Computed values

Formula & Space group & System & Theory & Remark & Binding energy (positive for attraction) [eV] \\
\hline
Cu & Fm-3m & Ti-O pair (Ti on Cu's site and interstitial O), 108-site supercell, 4.12 Å apart, sharing 1 host neighbour, O beside 6 Cu & r2SCAN meta-GGA & not checked against measurements & 0.048 \\